Simulation summary

At the r2SCAN+U+rVV10 level, CsTiBr3 (space group C2/m) shows a hole mass (along a) of 6.3 m_e and a hole mass (along b) of 19 m_e.
At the r²SCAN level, ZrNb2W (space group P4/mmm) shows a states at Fermi level with spin-orbit coupling of 1.30 per eV per atom and a cohesive energy with spin-orbit coupling of 6.40 eV/atom.
According to r²SCAN, Sc4N2Se3 (space group C2/m) has a volume of 19 Å³ per atom.
At the r²SCAN level, V2ReSi (space group Ama2) shows a reflectance (450 nm) of 59 %, a reflectance (550 nm) of 59 %, a reflectance (633 nm) of 60 % and a reflectance (650 nm) of 60 %.
At the HSE level, Ba4As2O (space group I4mm) shows a computed least direct gap of 1.23 eV and a computed band gap with spin-orbit coupling of 1.14 eV.
According to r²SCAN, PuOs4P12 (space group Im-3) has a mean Bader charge (Pu) of 1.67 e, a mean Bader charge (Os) of 0.04 e and a mean Bader charge (P) of -0.15 e.
According to r2SCAN+U+rVV10, Fe2SbI8 (space group Cm) has a largest spin moment within a sphere of 3.80 μB.
According to r2SCAN+U, Mn2As2O7 (space group C2/m) has an elastic constant (C46) of 1.7 GPa.
According to r²SCAN, Na4ReO5 (space group P-1) has a Curie temperature of 29 K, a mean field temperature of 49 K, a Curie Weiss temperature of 49 K, a magnon bandwidth of 47 meV, a spin wave stiffness of 73 meV Å² and an exchange stiffness of 0.25 pJ/m.
At the r²SCAN level, HfMoAs4 (space group Cm) shows a computed band gap with spin-orbit coupling of 0.00 eV.
According to r²SCAN, CeCuGe (space group P63/mmc) has a mean interband ε2 from 800 to 2500 nm of 22.
According to r²SCAN, Ba6NiPd2Au (space group R3) has a mean Bader basin volume (Ba) of 37.9 Å³, a mean Bader basin volume (Ni) of 39.5 Å³, a mean Bader basin volume (Pd) of 44.3 Å³ and a mean Bader basin volume (Au) of 46.5 Å³.